HLE17 predicts that an Al dopant on a Si site in CuSiO3 (space group Pmma) (8.33% Al) (remark: not the ground state) has a net magnetic moment of the simulation cell (spin only) of 10.98 μ_B and a highest spin moment of any atom of 0.616 μ_B. r2SCAN meta-GGA predicts that a (10-10)-oriented surface of ordered LaPd2In0.5Al0.5 (space group P-3m1) (11.7 Å film) has a nearest-neighbor distance averaged over all atoms of 2.727 Å, a film thickness (nucleus to nucleus) of 10.16 Å and a shortest interatomic distance of 2.607 Å. SevenNet-l3i5 (machine-learned potential) gives the (10-11) surface of ilmenite-type ZnSnO3 (space group R-3) (13.1 Å film) a γ_surf of 1.48 J/m². r2SCAN meta-GGA predicts that a (11-20)-oriented surface of CsNaPH (space group P3m1) (15.2 Å film) has an ionization energy of 2.94 eV. DFT (PBEsol) predicts that NiPdAuZn (space group Pmmm) has a mean atomic volume of 13.7 Å³ per atom. r2SCAN+D3(BJ) predicts that a vanadium dopant on a Pt site in 1T-PtS2 (space group P-3m1) (16.7% V) (remark: doubtful) has a c lattice constant of 5.080 Å. optB88-vdW gives a (100)-oriented surface of Ca2PtAu (space group P2_1/m) (10.8 Å film) (remark: doubtful) a density of states within about 0.2 eV of the Fermi energy of 0.378 states/eV per atom. PBEsol+U gives Ge substituting for Nb (8-fold site) in MgTiNb2O8 (space group C2) (1 in 4) a net magnetic moment of the simulation cell (spin only) of 1 μ_B and a highest spin moment of any atom of 0.207 μ_B. MACE-MPA-0 (machine-learned potential) gives MoWAu4 (space group Amm2) an energy relative to the composition-weighted average of MoAu2 and WAu2 in their Cmcm forms of -5.363 meV atom⁻¹. SOGGA gives an Au dopant on a Pd site in SrPdIn4 (space group P2_1/m) (1 in 4) (remark: doubtful: it includes the strain energy of another functional's geometry) an energy of substitution of 0.39 eV. DFT (PBEsol) predicts that SrCoTeO5 (space group C2/c) has a min. optical phonon freq. at Γ (imag. as negative) of 18.19 cm^-1. DFT-LDA gives the (100) surface of Mo3IrPt2 (space group P2/m) (14.6 Å film) an electron work function of 5.16 eV. PET-MAD-S 1.6 (machine-learned potential) gives CdZn5Te6 (space group Cm) an arithmetic mean of the Voigt and Reuss shear moduli of 21.00 GPa, a modulus of elasticity (Hill average) of 54.52 GPa and a Hill-averaged Poisson ratio of 0.298. r2SCAN meta-GGA gives a (100)-oriented surface of NbPd4 (space group I4/m) (9.4 Å film) a nearest-neighbor distance averaged over all atoms of 2.688 Å, a film thickness (nucleus to nucleus) of 8.612 Å and a shortest interatomic distance of 2.650 Å. HSE06 hybrid DFT predicts that Rb5CuSb2 (space group R-3m) has a calculated bandgap of 1.25 eV. DFT (PBEsol) gives ScHfZr2Ti4 (space group Amm2) a ΔH_f of 0.04 eV per atom.